Computed values

Zr2TiMoSi8 (P2, monoclinic) by MACE-MPA-0 (machine-learned potential) => bulk modulus 168 GPa